{"compound": "CuGaSiSe4", "space_group": "Aem2", "method": "optB88-vdW", "remark": "doubtful: it includes the strain energy of another functional's geometry", "energy relative to the I-4 order [meV/atom]": 36.95}
{"compound": "orthorhombic Ag4Cl2IBr", "space_group": "Aem2", "method": "DFT (PBEsol)", "energy relative to the I-4 order [meV/atom]": 0.942}
{"compound": "orthorhombic HgZnSn2Sb4", "space_group": "Fmm2", "method": "DFT (r2SCAN)", "energy relative to the I-4 order [meV/atom]": 5.128}
{"compound": "Cu2InBSe4", "space_group": "Aem2", "method": "BLYP+D3(BJ)", "remark": "doubtful: it includes the strain energy of another functional's geometry", "energy relative to the I-4 order [meV/atom]": 31.52}
{"compound": "tetragonal Ag2CuNTe4", "space_group": "I-42m", "method": "OFR2", "remark": "doubtful: it includes the strain energy of another functional's geometry", "energy relative to the I-4 order [meV/atom]": 49.18}
{"compound": "orthorhombic MgY2Se4", "space_group": "Ama2", "method": "DFT (PBEsol)", "energy relative to the I-4 order [meV/atom]": 12.55}
{"compound": "orthorhombic Zn2SnGeAs4", "space_group": "Aem2", "method": "DFT (r2SCAN)", "energy relative to the I-4 order [meV/atom]": 27.96}
{"compound": "monoclinic MgBeSnPbAs4", "space_group": "C2", "system": "ordered variant in C2", "method": "DFT (r2SCAN)", "remark": "doubtful: it includes the strain energy of another functional's geometry", "energy relative to the I-4 order [meV/atom]": -5.783}
{"compound": "orthorhombic Li2ZnGeS4", "space_group": "Aem2", "method": "BEEF-vdW", "remark": "doubtful: it includes the strain energy of another functional's geometry", "energy relative to the I-4 order [meV/atom]": 7.700}
{"compound": "AgZnCdTlS4", "space_group": "Ama2", "method": "hybrid DFT (HSE06)", "energy relative to the I-4 order [meV/atom]": 11.51}
{"compound": "BeZnSi2As4", "space_group": "C2", "method": "PBEsol+D3(BJ)", "remark": "doubtful: it includes the strain energy of another functional's geometry", "energy relative to the I-4 order [meV/atom]": 0.772}
{"compound": "orthorhombic Cd2SnSiAs4", "space_group": "Fmm2", "method": "hybrid DFT (HSE06)", "remark": "doubtful: it includes the strain energy of another functional's geometry", "energy relative to the I-4 order [meV/atom]": 54.60}
{"compound": "SiGeS4", "space_group": "C2", "method": "DFT (r2SCAN)", "energy relative to the I-4 order [meV/atom]": 3.298}
{"compound": "orthorhombic Hg2SnSiP4", "space_group": "Aem2", "method": "rVV10", "energy relative to the I-4 order [meV/atom]": 20.36}
{"compound": "triclinic MgAg2GeSe4", "space_group": "P1", "method": "BLYP", "remark": "doubtful: it includes the strain energy of another functional's geometry", "energy relative to the I-4 order [meV/atom]": 18.82}
{"compound": "triclinic ScAg2GaS4", "space_group": "P1", "method": "hybrid DFT (HSE06)", "remark": "doubtful: it includes the strain energy of another functional's geometry", "energy relative to the I-4 order [meV/atom]": 0.470}
{"compound": "monoclinic K2Au4AsP", "space_group": "C2", "system": "ordered variant in C2", "method": "hybrid DFT (HSE06)", "remark": "doubtful: it includes the strain energy of another functional's geometry", "energy relative to the I-4 order [meV/atom]": 4.026}
{"compound": "orthorhombic SnGe2C4Si", "space_group": "Ama2", "method": "TM", "remark": "doubtful: it includes the strain energy of another functional's geometry", "energy relative to the I-4 order [meV/atom]": 28.24}
{"compound": "orthorhombic Li2BeSiTe4", "space_group": "Fmm2", "method": "DFT (r2SCAN)", "energy relative to the I-4 order [meV/atom]": 52.08}
{"compound": "orthorhombic ZnGa2Po4", "space_group": "Fmm2", "method": "SOGGA", "remark": "doubtful: it includes the strain energy of another functional's geometry", "energy relative to the I-4 order [meV/atom]": 3.788}
{"compound": "orthorhombic BeZnSnGeP4", "space_group": "Ama2", "method": "hybrid DFT (HSE06)", "energy relative to the I-4 order [meV/atom]": 31.42}
{"compound": "orthorhombic Cd2GeSe4", "space_group": "Ama2", "method": "DFT (LDA)", "remark": "doubtful: it includes the strain energy of another functional's geometry", "energy relative to the I-4 order [meV/atom]": 103.3}
{"compound": "orthorhombic MgAg2SnTe4", "space_group": "Fmm2", "method": "PBE0-1/3", "remark": "doubtful: it includes the strain energy of another functional's geometry", "energy relative to the I-4 order [meV/atom]": 8.972}
{"compound": "orthorhombic MgBeSnPbP4", "space_group": "Ama2", "method": "SG4", "energy relative to the I-4 order [meV/atom]": 24.54}